DFT (r2SCAN) gives Ru5Pt (Pmmn) a density of states within about 0.4 eV of the Fermi level of 0.922 states/eV per atom.
DFT (PBEsol) gives WNbO4 (Pmmm) (remark: doubtful: the average over energy may be far from the value at the Fermi level itself, and can even change the other way) a density of states within about 0.4 eV of the Fermi level of 0.451 states/eV per atom.
PBE+D3(BJ) predicts that NbSeTe (P-6m2, no. 187) (P-6m2 ordered phase, 35% dissimilar pairs) (remark: doubtful) has a density of states within about 0.4 eV of the Fermi level of 0.803 states/eV per atom.
DFT (r2SCAN) predicts that spinel CrCuS4Ti (Imma, no. 74) (+1% equibiaxial strain in (100), other strain components zero) has a density of states within about 0.4 eV of the Fermi level of 0.158 states/eV per atom, a spin polarisation near the Fermi level of 21.29 %, a largest spin moment on one atom of 3.002 μB, an energy relative to the unstrained cell of 2.231 meV/atom and a mean in-plane stress, positive in tension of 2.205 GPa.